Computed values

Mg₃N₂ (space group Ia-3, cubic), Pm replacing Mg (Pm_{Mg}) by r2SCAN with HSE06 band edges (remark: 4f levels left out) -> (+/0) defect level above the top of the valence band 2.72 eV, donor ionization energy (+/0) 0.03 eV
Ge₂O₆Si (space group C2/c, monoclinic), Sb replacing Ge (Sb_{Ge}) by r2SCAN with HSE06 band edges -> (+/0) defect level above the top of the valence band 3.24 eV, donor ionization energy (+/0) 2.66 eV, acceptor ionization energy (0/-) 3.47 eV, (0/-) defect level below the bottom of the conduction band 2.43 eV
Ca2ZnN2 (space group I4/mmm), interstitial Ca by HSE06 (remark: further charges may be stable) -> (2+/+) defect level above the top of the valence band 0.70 eV, (2+/+) defect level below the bottom of the conduction band 0.95 eV
F₂OPt (space group Pca2₁, orthorhombic), native Pt interstitial (Ptᵢ) by r2SCAN+rVV10 with HSE06 band edges (remark: further charges may be stable) -> (3+/2+) defect level above the top of the valence band 0.46 eV, (3+/2+) defect level below the bottom of the conduction band 1.96 eV
Sr6SeS5 (space group C2/m), Fe on Sr's site, site 8j at 0.25 0.33 0.75 by r2SCAN+rVV10 with HSE06 band edges -> (+/0) defect level above the top of the valence band 1.22 eV, donor ionization energy (+/0) 2.14 eV, acceptor ionization energy (0/-) 2.77 eV, (0/-) defect level below the bottom of the conduction band 0.58 eV
h-BN (space group P63/mmc), P on N's site by r2SCAN+rVV10 with HSE06 band edges -> (+/0) defect level above the top of the valence band 0.71 eV, donor ionization energy (+/0) 4.80 eV, acceptor ionization energy (0/-) 4.86 eV, (0/-) defect level below the bottom of the conduction band 0.66 eV, (-/2-) defect level above the top of the valence band 5.47 eV, (-/2-) defect level below the bottom of the conduction band 0.05 eV
O₆ScY₃ (space group Ia-3, cubic), Mg replacing Y (Mg_{Y}) by HSE06 -> (+/-) defect level above the top of the valence band 1.13 eV, (+/-) defect level below the bottom of the conduction band 4.24 eV
Al₄O₇Sr (space group C2/c, monoclinic), Li replacing Sr (Li_{Sr}) by HSE06 (remark: further charges may be stable) -> acceptor ionization energy (0/-) 0.80 eV, (0/-) defect level below the bottom of the conduction band 4.75 eV
CdHg₃S₄ (space group Pmn2₁, orthorhombic), S vacancy defect (Vac_{S}), site 2a at 0 0.83 0.13 by DD-RSH-CAM (remark: further charges may be stable) -> (2+/0) defect level above the top of the valence band 1.01 eV, (2+/0) defect level below the bottom of the conduction band 0.11 eV
diamond cubic Si (space group Fd-3m), Bi on Si's site next to interstitial Cl by HSE06 (remark: Bi_Si–Cl_i(+2) is lower with its parts further apart) -> (2+/0) defect level above the top of the valence band 0.58 eV, (2+/0) defect level below the bottom of the conduction band 0.56 eV
4H-SiC (space group P63mc), Ge on C's site, site 2b at 1/3 2/3 0.44 by HSE06 -> (2+/+) defect level above the top of the valence band 0.04 eV, (2+/+) defect level below the bottom of the conduction band 3.10 eV, (+/0) defect level above the top of the valence band 0.43 eV, donor ionization energy (+/0) 2.71 eV
2H-Se₂W (space group P6₃/mmc, hexagonal), Ag replacing W (Ag_{W}) by HSE06 -> (+/0) defect level above the top of the valence band 0.21 eV, donor ionization energy (+/0) 1.31 eV, acceptor ionization energy (0/-) 0.69 eV, (0/-) defect level below the bottom of the conduction band 0.83 eV, (-/2-) defect level above the top of the valence band 1.25 eV, (-/2-) defect level below the bottom of the conduction band 0.27 eV
S₂Se₄W₃ (space group P-6m2, hexagonal), N replacing S (N_{S}) by r2SCAN+rVV10 with HSE06 band edges (remark: The perfect crystal gains by a distortion that a defect or a carrier set off in another calculation, so it is probably unstable at 0 K, and these numbers are for the undistorted form) -> acceptor ionization energy (0/-) 0.22 eV, (0/-) defect level below the bottom of the conduction band 0.86 eV
Cu2HgSiS4 (space group Pmn21), F on S's site, site 4b at 0.22 0.84 0.14 by HSE06 (remark: further charges may be stable) -> (+/-) defect level above the top of the valence band 1.52 eV, (+/-) defect level below the bottom of the conduction band 0.11 eV
wurtzite ZnO (space group P63mc), Cu on Zn's site next to a vacancy of Zn by PBE0 -> (+/0) defect level above the top of the valence band 0.74 eV, acceptor ionization energy (0/-) 1.11 eV, (-/2-) defect level above the top of the valence band 1.53 eV
orthorhombic perovskite O₃SnSr (space group Pnma, orthorhombic), N replacing O (N_{O}), site 8d at 0.22 0.54 0.72 by r2SCAN with HSE06 band edges -> (+/0) defect level above the top of the valence band 1.37 eV, donor ionization energy (+/0) 2.16 eV, acceptor ionization energy (0/-) 2.43 eV, (0/-) defect level below the bottom of the conduction band 1.10 eV
Se₃SiY (space group P2₁/c, monoclinic), Si vacancy defect (Vac_{Si}) by r2SCAN with HSE06 band edges (remark: further charges may be stable) -> (+/0) defect level above the top of the valence band 0.36 eV, donor ionization energy (+/0) 2.36 eV, (0/2-) defect level above the top of the valence band 1.09 eV, (0/2-) defect level below the bottom of the conduction band 1.63 eV, (2-/3-) defect level above the top of the valence band 2.35 eV, (2-/3-) defect level below the bottom of the conduction band 0.37 eV
AlCuSe₄Zn₂ (space group I-42m, tetragonal), Li replacing Zn (Li_{Zn}) by r2SCAN with HSE06 band edges -> acceptor ionization energy (0/-) 0.11 eV, (0/-) defect level below the bottom of the conduction band 2.13 eV
Cd₂Mg₂Se₃Te (space group C2, monoclinic), Te vacancy defect (Vac_{Te}) by DD-RSH-CAM (remark: further charges may be stable) -> (2+/0) defect level above the top of the valence band 1.76 eV, (2+/0) defect level below the bottom of the conduction band 1.26 eV
InAlSb2 (space group R3m), interstitial H by r2SCAN+rVV10 with HSE06 band edges -> (+/-) defect level above the top of the valence band 0.31 eV, (+/-) defect level below the bottom of the conduction band 0.85 eV
rutile GeO₂, native Ge interstitial (Geᵢ) by HSE06 (remark: further charges may be stable) -> (4+/2+) defect level above the top of the valence band 2.44 eV, (4+/2+) defect level below the bottom of the conduction band 1.29 eV, (2+/+) defect level above the top of the valence band 3.65 eV, (2+/+) defect level below the bottom of the conduction band 0.09 eV, (+/0) defect level above the top of the valence band 3.71 eV, donor ionization energy (+/0) 0.02 eV
Ag₂AlGaS₄ (space group I-4, tetragonal), Ga on the Ag site (Ga_{Ag}), site 2a at 0 0 0 by r2SCAN with HSE06 band edges (remark: further charges may be stable) -> (2+/+) defect level above the top of the valence band 1.43 eV, (2+/+) defect level below the bottom of the conduction band 1.28 eV, (+/0) defect level above the top of the valence band 1.51 eV, donor ionization energy (+/0) 1.20 eV
AgBiCl₂S (space group Cmcm, orthorhombic), Bi on the Ag site (Bi_{Ag}) by HSE06 (remark: further charges may be stable) -> (2+/+) defect level above the top of the valence band 1.91 eV, (2+/+) defect level below the bottom of the conduction band 0.05 eV
CdClS₂Sb (space group Pnma, orthorhombic), H in an interstitial position (Hᵢ) by HSE06 -> (+/-) defect level above the top of the valence band 1.79 eV, (+/-) defect level below the bottom of the conduction band 0.61 eV